Fe4BiAs (Imma) by PET-OMat-S (machine-learned potential) => shear modulus (Hill average) 16.72 GPa, Young's modulus (Hill average) 45.09 GPa, Poisson's ratio (Hill average) 0.348, longitudinal speed of sound in a polycrystal 2.858 km/s, transverse speed of sound in a polycrystal 1.379 km/s, elastic Debye temperature 183.3 K
AlAsInP (P$\bar{4}$m2) by DFT-PBEsol => shear modulus (Hill average) 34.98 GPa, Young's modulus (Hill average) 89.90 GPa, elastic constant C11 124.7 GPa, elastic constant C12 31.76 GPa, elastic constant C13 54.18 GPa
ordered Mg$_{0.5}$Zn$_{1.5}$Ag (P6/mmm) by PET-OMAD-S (machine-learned potential) => shear modulus (Hill average) 37.97 GPa, Young's modulus (Hill average) 99.15 GPa, elastic constant C11 131.9 GPa, elastic constant C12 60.55 GPa, elastic constant C13 51.87 GPa, elastic constant C33 175.8 GPa
intermetallic VPd$_2$Ag (P4/mmm) by PET-OMAD-S (machine-learned potential) => shear modulus (Hill average) 65.01 GPa, Young's modulus (Hill average) 172.8 GPa, elastic constant C11 282.8 GPa, elastic constant C12 87.90 GPa, elastic constant C13 137.3 GPa, elastic constant C33 228.6 GPa
Cd2BeZnS2Se2 (Pm) by MACE-MPA-0 (machine-learned potential) => shear modulus (Hill average) 22.98 GPa, Young's modulus (Hill average) 60.78 GPa, highest zone-centre vibration of the computed cell 480.7 cm⁻¹, Poisson's ratio (Hill average) 0.322, longitudinal speed of sound in a polycrystal 4.332 km/s, transverse speed of sound in a polycrystal 2.219 km/s
CdBe$_2$Zn$_2$Se$_5$ (cadmium beryllium zinc selenide) (R3m) by SevenNet-l3i5 (machine-learned potential) => shear modulus (Hill average) 23.06 GPa, Young's modulus (Hill average) 61.00 GPa, elastic constant C11 86.03 GPa, elastic constant C12 38.93 GPa, elastic constant C13 36.88 GPa, elastic constant C33 124.2 GPa
BrMgS$_2$Sb (C2/m) by PET-OMat-S (machine-learned potential) => shear modulus (Hill average) 20.39 GPa, Young's modulus (Hill average) 49.43 GPa, Poisson's ratio (Hill average) 0.212, longitudinal speed of sound in a polycrystal 3.749 km/s, transverse speed of sound in a polycrystal 2.265 km/s, elastic Debye temperature 257.6 K
In$_2$S$_3$Se$_3$Y$_2$ (P1) by DFT-PBEsol => shear modulus (Hill average) 17.81 GPa, Young's modulus (Hill average) 48.83 GPa, highest zone-centre vibration of the computed cell 303.8 cm⁻¹, energy of mixing from YInSe3 and YInS3 in the R3c structure 3.820 meV/atom, Poisson's ratio (Hill average) 0.371, longitudinal speed of sound in a polycrystal 4.215 km/s
LaYS2 (R3m) by PET-OMat-S (machine-learned potential) => shear modulus (Hill average) 44.71 GPa, Young's modulus (Hill average) 113.0 GPa, elastic constant C11 126.5 GPa, elastic constant C12 48.17 GPa, elastic constant C13 58.14 GPa, elastic constant C33 139.5 GPa
intermetallic WMoPtNi (Pmmm) by PET-OMat-S (machine-learned potential) => shear modulus (Hill average) 108.8 GPa, Young's modulus (Hill average) 285.4 GPa, Poisson's ratio (Hill average) 0.311, longitudinal speed of sound in a polycrystal 5.085 km/s, transverse speed of sound in a polycrystal 2.662 km/s, elastic Debye temperature 364.2 K
AlIn$_5$N$_3$P$_3$ (P3m1) by PET-OMat-S (machine-learned potential) => shear modulus (Hill average) 37.05 GPa, Young's modulus (Hill average) 96.56 GPa, elastic constant C11 131.7 GPa, elastic constant C12 54.00 GPa, elastic constant C13 51.66 GPa, elastic constant C33 159.5 GPa
SeTe$_2$Ti$_3$ (R32) by optB88-vdW => shear modulus (Hill average) 62.37 GPa, Young's modulus (Hill average) 153.7 GPa, elastic constant C11 144.9 GPa, elastic constant C12 53.78 GPa, elastic constant C13 67.28 GPa, elastic constant C33 212.9 GPa
ZnTl$_2$Se$_4$ (zinc thallium selenide) (I$\bar{4}$) by PET-OMAD-S (machine-learned potential) => shear modulus (Hill average) 16.95 GPa, Young's modulus (Hill average) 42.75 GPa, elastic constant C11 39.86 GPa, elastic constant C12 21.34 GPa, elastic constant C13 24.88 GPa, elastic constant C33 49.72 GPa
intermetallic V$_2$ZnPd$_5$ (I4/mmm) by SevenNet-l3i5 (machine-learned potential) => shear modulus (Hill average) 54.97 GPa, Young's modulus (Hill average) 148.1 GPa, elastic constant C11 249.8 GPa, elastic constant C12 87.14 GPa, elastic constant C13 142.3 GPa, elastic constant C33 209.1 GPa
In7PAs6 (R3m) by DFT-PBEsol => shear modulus (Hill average) 26.92 GPa, Young's modulus (Hill average) 69.76 GPa, elastic constant C11 98.59 GPa, elastic constant C12 39.32 GPa, elastic constant C13 32.89 GPa, elastic constant C33 104.9 GPa
GePdS$_2$Se (C2/m) by rVV10 => shear modulus (Hill average) 11.92 GPa, Young's modulus (Hill average) 31.56 GPa, highest zone-centre vibration of the computed cell 382.4 cm⁻¹, Poisson's ratio (Hill average) 0.323
Ba4S3O (C2/m) by PET-MAD-S 1.6 (machine-learned potential) => shear modulus (Hill average) 17.45 GPa, Young's modulus (Hill average) 46.39 GPa, Poisson's ratio (Hill average) 0.329, longitudinal speed of sound in a polycrystal 3.826 km/s, transverse speed of sound in a polycrystal 1.930 km/s, elastic Debye temperature 209.0 K
CuInMgSTe$_2$ (Cm) by MACE-MPA-0 (machine-learned potential) => shear modulus (Hill average) 17.68 GPa, Young's modulus (Hill average) 47.04 GPa, highest zone-centre vibration of the computed cell 274.1 cm⁻¹, energy of mixing from MgCuInTe3 and MgCuInS3 in the Cm structure 25.84 meV/atom, Poisson's ratio (Hill average) 0.331, longitudinal speed of sound in a polycrystal 3.857 km/s
BiSSbTe$_2$ (Cm) by PET-OMAD-S+D3(BJ) (machine-learned potential) => shear modulus (Hill average) 21.37 GPa, Young's modulus (Hill average) 55.70 GPa, Poisson's ratio (Hill average) 0.303
Ge3Si (R3m) by PET-OMAD-S (machine-learned potential) => shear modulus (Hill average) 42.43 GPa, Young's modulus (Hill average) 105.9 GPa, elastic constant C11 133.7 GPa, elastic constant C12 42.02 GPa, elastic constant C13 34.40 GPa, elastic constant C33 140.7 GPa
intermetallic MgRhCuIn (Pmmm) by MACE-MPA-0 (machine-learned potential) => shear modulus (Hill average) 34.16 GPa, Young's modulus (Hill average) 92.10 GPa, Poisson's ratio (Hill average) 0.348, longitudinal speed of sound in a polycrystal 4.312 km/s, transverse speed of sound in a polycrystal 2.082 km/s, elastic Debye temperature 275.9 K
Al$_3$GaNP$_3$ (Amm2) by BEEF-vdW => shear modulus (Hill average) 26.76 GPa, Young's modulus (Hill average) 72.82 GPa, Poisson's ratio (Hill average) 0.361, Vickers hardness (empirical estimate) 4.041 GPa, longitudinal speed of sound in a polycrystal 6.479 km/s, transverse speed of sound in a polycrystal 3.025 km/s
Na$_2$BaS$_2$ (sodium barium sulfide) (I4/mmm) by WC => shear modulus (Hill average) 15.29 GPa, Young's modulus (Hill average) 40.55 GPa, elastic constant C11 79.72 GPa, elastic constant C12 13.55 GPa, elastic constant C13 20.07 GPa
SrZn$_2$GaGe (strontium zinc gallium germanide) (Imm2) by PET-MAD-S 1.6 (machine-learned potential) => shear modulus (Hill average) 38.99 GPa, Young's modulus (Hill average) 95.06 GPa, Poisson's ratio (Hill average) 0.219, longitudinal speed of sound in a polycrystal 4.259 km/s, transverse speed of sound in a polycrystal 2.555 km/s, elastic Debye temperature 309.7 K
LiNaPbSe$_4$Zn (Pc) by PET-OMat-S (machine-learned potential) => shear modulus (Hill average) 9.99 GPa, Young's modulus (Hill average) 26.66 GPa, Poisson's ratio (Hill average) 0.334, longitudinal speed of sound in a polycrystal 3.001 km/s, transverse speed of sound in a polycrystal 1.497 km/s, elastic Debye temperature 163.1 K
MgSeTe$_4$Zn$_4$ (R3m) by PET-OMat-S (machine-learned potential) => shear modulus (Hill average) 18.89 GPa, Young's modulus (Hill average) 49.25 GPa, elastic constant C11 70.76 GPa, elastic constant C12 28.92 GPa, elastic constant C13 23.88 GPa, elastic constant C33 80.90 GPa
intermetallic Y$_3$Ru$_2$Au (P4/mmm) by PET-OMat-S (machine-learned potential) => shear modulus (Hill average) 37.06 GPa, Young's modulus (Hill average) 98.74 GPa, elastic constant C11 175.0 GPa, elastic constant C12 66.22 GPa, elastic constant C13 63.57 GPa, elastic constant C33 149.1 GPa
intermetallic Ag$_2$AuIn (P4/mmm) by PET-OMAD-S (machine-learned potential) => shear modulus (Hill average) 22.94 GPa, Young's modulus (Hill average) 63.94 GPa, elastic constant C11 124.2 GPa, elastic constant C12 98.56 GPa, elastic constant C13 84.32 GPa, elastic constant C33 122.3 GPa
TiRh2In (P4/mmm) by PET-MAD-S 1.6 (machine-learned potential) (remark: doubtful: it relaxed to a cell whose proportions differ from the given one's by over 8%) => shear modulus (Hill average) 47.15 GPa, Young's modulus (Hill average) 129.2 GPa, elastic constant C11 211.9 GPa, elastic constant C12 154.3 GPa, elastic constant C13 143.1 GPa, elastic constant C33 189.4 GPa
intermetallic ZrNi$_2$In (P6$_3$/mmc) by MACE-MPA-0 (machine-learned potential) => shear modulus (Hill average) 58.50 GPa, Young's modulus (Hill average) 153.4 GPa, elastic constant C11 215.3 GPa, elastic constant C12 100.1 GPa, elastic constant C13 88.47 GPa, elastic constant C33 236.6 GPa
HfScB$_4$ (hafnium scandium boride) (P6/mmm), 1 + 1 superlattice by PET-OMAD-S (machine-learned potential) => shear modulus (Hill average) 196.9 GPa, Young's modulus (Hill average) 444.8 GPa, elastic constant C11 510.1 GPa, elastic constant C12 49.26 GPa, elastic constant C13 86.94 GPa, elastic constant C33 349.5 GPa
LiInSn$_2$O$_6$ (lithium indium tin oxide) (R3) by DFT-PBEsol => shear modulus (Hill average) 74.73 GPa, Young's modulus (Hill average) 191.1 GPa, elastic constant C11 253.7 GPa, elastic constant C12 105.6 GPa, elastic constant C13 90.06 GPa